## the gas-phase dissociative ionization e⁻ + SnO → Sn⁺ + O + 2 e⁻
B2GP-PLYP-D3(BJ)//ωB97X-D3(BJ) results
remark: not checked against measurements
thermochemical threshold energy at 0 K: 12.57 eV

## ion-pair production in the gas phase (e + Y(SiH3)Cl2 → YCl2⁺ + SiH3⁻ + e)
ωB97M-V//ωB97X-D3(BJ) results
remark: not checked against measurements
thermochemical threshold energy at 0 K: 7.63 eV

## Re(OH)3⁻ + OH channel of dissociative attachment to Re(OH)4 in the gas phase
B2GP-PLYP-D3(BJ)//ωB97X-D3(BJ) results
remark: not checked against measurements
thermochemical threshold energy at 0 K: 2.86 eV

## polar dissociation of an isolated MoH(CO)2 molecule to Mo(CO)2⁺ and H⁻ by electron impact
PBE0-D3(BJ)//ωB97X-D3(BJ) results
remark: not checked against measurements
thermochemical threshold energy at 0 K: 9.19 eV

## the gas-phase dissociative ionization e⁻ + MoOClI → MoOCl + I⁺ + 2 e⁻
r2SCAN-D4//ωB97X-D3(BJ) results
remark: not checked against measurements; includes a large, rough spin-orbit shift
thermochemical threshold energy at 0 K: 13.51 eV

## the gas-phase dissociative ionization e⁻ + SiCl3(NH3) → SiCl3 + NH3⁺ + 2 e⁻
ωB97M-V//ωB97X-D3(BJ) results
remark: not checked against measurements
thermochemical threshold energy at 0 K: 10.46 eV

## dissociative electron attachment to gas-phase WSCl3 yielding Cl⁻ and WSCl2
r2SCAN-D4//ωB97X-D3(BJ) results
remark: not checked against measurements; a ground state's spin is unsure
thermochemical threshold energy at 0 K: 0.38 eV

## gas-phase electron-impact dissociative ionization TiCl3(NCO) + e⁻ → Cl⁺ + TiCl2(NCO) + 2e⁻
PBE0-D3(BJ)//ωB97X-D3(BJ) results
remark: not checked against measurements
thermochemical threshold energy at 0 K: 16.84 eV